Simulation summary

Q: What does revPBE give for a (001) film of TaSi2 (tantalum disilicide) (about 9 Å thick, with Hf for the outermost Ta)?
A: The computed E_gap is 0.00 eV.

Task: estimate the LDA result for a sheet of AsSbSeTe2 (R3m) (1 layer).
Answer: E_vac − E_VBM 5.12 eV

Task: estimate the PBEsol result for Sb substituting for P in LiFeP (P4/nmm) (12.5% Sb).
Answer: density of electronic states g(E) within roughly 0.4 eV on either side of the Fermi level 0.530 states/eV per atom

Q: What does PBE0@PBE give for ordered SnS1.5Se0.5 (P3m1)?
A: The computed largest energy gap near the Fermi level is 1.948 eV and the computed E_gap (HOMO-LUMO) is 1.948 eV.